With r2SCAN meta-GGA, we obtain for heavily doped InGaZnO₄ (R3m) in which 1.4×10²¹ silicon atoms per cm³ replace 11.1% of the gallium atoms (layered Ga/Zn ordering, periodically repeated neutral impurities, r2SCAN lattice of the pure host crystal, spin-orbit coupling not included) (remark: not checked against measurements) a Fermi level referenced to the CBM in the charged, jellium-compensated undoped cell with as many conduction electrons of 1.344 eV.

With LAK on r²SCAN geometries, we obtain for Bi-doped 3C-SiC (F-43m, 7.6×10²⁰ cm⁻³, 1.56% of Si sites substituted) (neutral dopants in a periodic supercell, undoped r2SCAN lattice parameters, without SOC) (remark: not checked against measurements) a Fermi level relative to the conduction band minimum in the rigid-band model of the undoped host with the same number of electrons of 0.410 eV and a rigid-band density of states at the Fermi level of the undoped host at the same electron concentration of 3e+21 per eV per cm³.

Calculations on O-site-doped In₂O₃ (Ia-3) with [F]/([F] + [O]) = 2.08% (9.5×10²⁰ cm⁻³) (neutral dopants in a periodic supercell, undoped r2SCAN lattice parameters, without SOC) with LAK on r²SCAN geometries (remark: not checked against measurements) yield a Fermi level relative to the conduction band minimum in the rigid-band model of the undoped host with the same number of electrons of 1.172 eV and a rigid-band density of states at the Fermi level of the undoped host at the same electron concentration of 1.6e+21 per eV per cm³.

With LAK on r²SCAN geometries, we obtain for Sb-substituted ZnO (P63mc, Zn-site dopant fraction 6.25%, dopant concentration 2.6×10²¹ cm⁻³) (periodic array of neutral dopants, at the undoped r2SCAN lattice, site symmetry 1, no spin-orbit coupling) (remark: not checked against measurements; another form is close in energy, and other methods may prefer it; the Fermi level is uncertain) a Fermi level position above the CBM of 1.137 eV.

With HSE06 on r²SCAN geometries, we obtain for GaAs (F-43m) at a substitutional Te doping level of 8.1×10²⁰ cm⁻³ (As-site dopant fraction x = 3.7%) (neutral dopants in a periodic supercell, undoped r2SCAN lattice parameters, without SOC) (remark: not checked against measurements; the sampled k-points may miss some valleys) a Fermi level position above the CBM of 0.748 eV.

With TASK on r²SCAN geometries, we obtain for SiGe (F-43m) with Bi on 1.56% of the Si sites (3.7×10²⁰ cm⁻³) (ordered alloy, periodic array of neutral dopants, at the undoped r2SCAN lattice, no spin-orbit coupling) (remark: not checked against measurements) a Fermi level relative to the conduction band minimum in the rigid-band model of the undoped host with the same number of electrons of 0.148 eV and a rigid-band density of states at the Fermi level of the undoped host at the same electron concentration of 3.6e+21 per eV per cm³.

Calculations on F-substituted ZnO (P63mc, O-site dopant fraction 2.78%, dopant concentration 1.2×10²¹ cm⁻³) (neutral dopants in a periodic supercell, undoped r2SCAN lattice parameters, without SOC) with HSE06 on r²SCAN geometries (remark: not checked against measurements) yield a Fermi level position above the CBM of 1.196 eV.

Calculations on Sb-doped 3C-SiC (F-43m, 4.5×10²⁰ cm⁻³, 0.926% of C sites substituted) (neutral dopants in a periodic supercell, undoped r2SCAN lattice parameters, without SOC) with r2SCAN meta-GGA (remark: not checked against measurements) yield a Fermi level referenced to the CBM in the charged, jellium-compensated undoped cell with as many conduction electrons of 0.305 eV.

Calculations on Si₃Ge (P-4m2) doped with arsenic to 2.5×10²⁰ cm⁻³ (0.694% of the silicon sites) (ordered alloy, periodic array of neutral dopants, site beside 2 Si and 2 Ge, at the undoped r2SCAN lattice, site symmetry mm2, no spin-orbit coupling) with r2SCAN meta-GGA (remark: not checked against measurements; another form is close in energy, and other methods may prefer it) yield a Fermi level relative to the conduction band minimum in the rigid-band model of the undoped host with the same number of electrons of 0.253 eV and a rigid-band density of states at the Fermi level of the undoped host at the same electron concentration of 2.5e+21 per eV per cm³.

With LAK on r²SCAN geometries, we obtain for Br-substituted ZnO (P63mc, O-site dopant fraction 2.78%, dopant concentration 1.2×10²¹ cm⁻³) (neutral dopants in a periodic supercell, undoped r2SCAN lattice parameters, without SOC) (remark: not checked against measurements) a Fermi level position above the CBM of 1.171 eV.

Calculations on R3m-structured InGaZnO₄ with 7.7×10²⁰ Al atoms per cubic centimeter in place of 6.25% of its Zn atoms (layered Ga/Zn ordering, periodically repeated neutral impurities, r2SCAN lattice of the pure host crystal, spin-orbit coupling not included) with LAK on r²SCAN geometries (remark: not checked against measurements) yield a Fermi level position above the CBM of 0.966 eV.

With LAK on r²SCAN geometries, we obtain for In-site-doped In₂O₃ (Ia-3) with [Zr]/([Zr] + [In]) = 3.12% (9.5×10²⁰ cm⁻³) (periodic neutral impurity centers of point group 2, first coordination shell of 6 O, pristine r2SCAN lattice vectors, non-SOC calculation) (remark: not checked against measurements; another form is close in energy, and other methods may prefer it) a Fermi level relative to the conduction band minimum in the rigid-band model of the undoped host with the same number of electrons of 1.172 eV and a rigid-band density of states at the Fermi level of the undoped host at the same electron concentration of 1.6e+21 per eV per cm³.

With TASK on r²SCAN geometries, we obtain for phosphorus-doped germanium (Fd-3m) with a substitutional dopant concentration of 8.1×10²⁰ cm⁻³ (1.85 at.%) (neutral dopants arranged periodically, fixed undoped r2SCAN cell, without spin-orbit interaction, E_c evaluated at L) (remark: not checked against measurements; the sampled k-points may miss some valleys) a Fermi level referenced to the CBM in the charged, jellium-compensated undoped cell with as many conduction electrons of 0.451 eV.

With TASK on r²SCAN geometries, we obtain for heavily doped InGaZnO₄ (R3m) in which 1.4×10²¹ tin atoms per cm³ replace 11.1% of the indium atoms (layered Ga/Zn ordering, periodically repeated neutral impurities, r2SCAN lattice of the pure host crystal, spin-orbit coupling not included) (remark: not checked against measurements) a Fermi level relative to the conduction band minimum in the rigid-band model of the undoped host with the same number of electrons of 1.249 eV and a rigid-band density of states at the Fermi level of the undoped host at the same electron concentration of 2.1e+21 per eV per cm³.

With TASK on r²SCAN geometries, we obtain for InAs (F-43m) with Te on 1.56% of the As sites (2.8×10²⁰ cm⁻³) (periodic array of neutral dopants, at the undoped r2SCAN+rVV10 lattice, no spin-orbit coupling) (remark: not checked against measurements; the sampled k-points may miss some valleys) a Fermi level position above the CBM of 1.122 eV.

Calculations on N-doped 3C-SiC (F-43m, 7.6×10²⁰ cm⁻³, 1.56% of C sites substituted) (neutral dopants in a periodic supercell, undoped r2SCAN lattice parameters, without SOC) with HSE06 on r²SCAN geometries (remark: not checked against measurements) yield a Fermi level position above the CBM of 0.426 eV.

Calculations on 4H-SiC (space group P6₃mc) in which As replaces 2.78% of the Si atoms (1.3×10²¹ cm⁻³) (r2SCAN cell dimensions of the dopant-free crystal, periodic neutral dopants, k site 4-fold coordinated by C, local point group 3m, spin-orbit effects excluded) with r2SCAN meta-GGA (remark: not checked against measurements; another form is close in energy, and other methods may prefer it) yield a Fermi level referenced to the CBM in the charged, jellium-compensated undoped cell with as many conduction electrons of 0.379 eV.

With HSE06 on r²SCAN geometries, we obtain for heavily doped InGaZnO₄ (R3m) in which 1.4×10²¹ zirconium atoms per cm³ replace 11.1% of the gallium atoms (layered Ga/Zn ordering, periodically repeated neutral impurities, r2SCAN lattice of the pure host crystal, spin-orbit coupling not included) (remark: not checked against measurements) a Fermi level relative to the conduction band minimum in the rigid-band model of the undoped host with the same number of electrons of 1.329 eV and a rigid-band density of states at the Fermi level of the undoped host at the same electron concentration of 2e+21 per eV per cm³.

With HSE06 on r²SCAN geometries, we obtain for 3C-SiC (F-43m) with Sb on 1.56% of the C sites (7.6×10²⁰ cm⁻³) (periodic array of neutral dopants, at the undoped r2SCAN lattice, no spin-orbit coupling) (remark: not checked against measurements; the Fermi level is uncertain) a Fermi level position above the CBM of 0.378 eV.

Calculations on Mo-substituted ZnO (P63mc, Zn-site dopant fraction 6.25%, dopant concentration 2.6×10²¹ cm⁻³) (neutral dopants in a periodic supercell, undoped r2SCAN lattice parameters, without SOC) with r2SCAN meta-GGA (remark: not checked against measurements) yield a Fermi level referenced to the CBM in the charged, jellium-compensated undoped cell with as many conduction electrons of 1.785 eV.

With r2SCAN meta-GGA, we obtain for Ga-substituted ZnO (P63mc, Zn-site dopant fraction 2.78%, dopant concentration 1.2×10²¹ cm⁻³) (neutral dopants in a periodic supercell, undoped r2SCAN lattice parameters, without SOC) (remark: not checked against measurements) a Fermi level referenced to the CBM in the charged, jellium-compensated undoped cell with as many conduction electrons of 1.222 eV.

Calculations on GaAs (F-43m) with Si on 3.7% of the Ga sites (8.1×10²⁰ cm⁻³) (periodic array of neutral dopants, at the undoped r2SCAN lattice, no spin-orbit coupling) with r2SCAN meta-GGA (remark: not checked against measurements) yield a Fermi level relative to the conduction band minimum in the rigid-band model of the undoped host with the same number of electrons of 0.783 eV and a rigid-band density of states at the Fermi level of the undoped host at the same electron concentration of 3.8e+21 per eV per cm³.

With LAK on r²SCAN geometries, we obtain for GaN (P63mc) with Se on 2.08% of the N sites (9.2×10²⁰ cm⁻³) (periodic array of neutral dopants, at the undoped r2SCAN lattice, no spin-orbit coupling) (remark: not checked against measurements) a Fermi level position above the CBM of 1.116 eV.

With r2SCAN meta-GGA, we obtain for heavily tungsten-doped In₂O₃ (Ia-3) with 6.25% indium-site substitution (1.9×10²¹ cm⁻³) (periodic neutral impurity centers of point group 2, first coordination shell of 6 O, pristine r2SCAN lattice vectors, non-SOC calculation) (remark: not checked against measurements; another form is close in energy, and other methods may prefer it) a Fermi level referenced to the CBM in the charged, jellium-compensated undoped cell with as many conduction electrons of 1.702 eV.

Calculations on 3C-SiC (F-43m) containing 3.0×10²¹ cm⁻³ of substitutional Te_Si (6.25% of the Si sublattice) (neutral dopants in a periodic supercell, undoped r2SCAN lattice parameters, without SOC) with HSE06 on r²SCAN geometries (remark: not checked against measurements) yield a Fermi level relative to the conduction band minimum in the rigid-band model of the undoped host with the same number of electrons of 1.439 eV and a rigid-band density of states at the Fermi level of the undoped host at the same electron concentration of 7.9e+21 per eV per cm³.

With HSE06 on r²SCAN geometries, we obtain for In2O3 (Ia-3) with W on 3.12% of the In sites (9.5×10²⁰ cm⁻³) (periodic array of neutral dopants, site beside 6 O, at the undoped r2SCAN lattice, site symmetry 2, no spin-orbit coupling) (remark: not checked against measurements; another form is close in energy, and other methods may prefer it) a Fermi level position above the CBM of 1.203 eV.

With LAK on r²SCAN geometries, we obtain for InP (F-43m) at a substitutional Se doping level of 6.1×10²⁰ cm⁻³ (P-site dopant fraction x = 3.12%) (periodically repeated neutral impurity, at the pure host's r2SCAN+rVV10 lattice constants, SOC not included) (remark: not checked against measurements; the sampled k-points may miss some valleys) a Fermi level position above the CBM of 0.840 eV.

With TASK on r²SCAN geometries, we obtain for 4H-SiC (space group P6₃mc) in which P replaces 2.08% of the C atoms (1.0×10²¹ cm⁻³) (neutral impurity under periodic boundary conditions, hexagonal-layer site surrounded by 4 Si, site-symmetry group 3m, cell held at the undoped r2SCAN lattice, without spin-orbit coupling) (remark: not checked against measurements; another form is close in energy, and other methods may prefer it) a Fermi level relative to the conduction band minimum in the rigid-band model of the undoped host with the same number of electrons of 0.380 eV and a rigid-band density of states at the Fermi level of the undoped host at the same electron concentration of 6.1e+21 per eV per cm³.

Calculations on heavily doped InGaZnO₄ (R3m) in which 1.4×10²¹ hydrogen atoms per cm³ replace 2.78% of the oxygen atoms (crystal with Ga and Zn in separate layers, periodic array of neutral dopants, site beside 1 Ga and 3 Zn, at the undoped r2SCAN lattice, site symmetry m, no spin-orbit coupling) with TASK on r²SCAN geometries (remark: not checked against measurements) yield a Fermi level relative to the conduction band minimum in the rigid-band model of the undoped host with the same number of electrons of 1.249 eV and a rigid-band density of states at the Fermi level of the undoped host at the same electron concentration of 2.1e+21 per eV per cm³.

Calculations on heavily doped InGaZnO₄ (R3m) in which 3.1×10²¹ niobium atoms per cm³ replace 25% of the zinc atoms (layered Ga/Zn ordering, periodically repeated neutral impurities, r2SCAN lattice of the pure host crystal, spin-orbit coupling not included) with HSE06 on r²SCAN geometries (remark: not checked against measurements) yield a Fermi level position above the CBM of 2.059 eV.

With r2SCAN meta-GGA, we obtain for heavily doped InGaZnO₄ (R3m) in which 3.1×10²¹ aluminum atoms per cm³ replace 25% of the zinc atoms (layered Ga/Zn ordering, periodically repeated neutral impurities, r2SCAN lattice of the pure host crystal, spin-orbit coupling not included) (remark: not checked against measurements) a Fermi level relative to the conduction band minimum in the rigid-band model of the undoped host with the same number of electrons of 1.979 eV and a rigid-band density of states at the Fermi level of the undoped host at the same electron concentration of 3.4e+21 per eV per cm³.

Calculations on GaAs (F-43m) at a substitutional Sn doping level of 6.9×10²⁰ cm⁻³ (Ga-site dopant fraction x = 3.12%) (neutral dopants in a periodic supercell, undoped r2SCAN lattice parameters, without SOC) with LAK on r²SCAN geometries (remark: not checked against measurements) yield a Fermi level relative to the conduction band minimum in the rigid-band model of the undoped host with the same number of electrons of 0.593 eV and a rigid-band density of states at the Fermi level of the undoped host at the same electron concentration of 4.2e+21 per eV per cm³.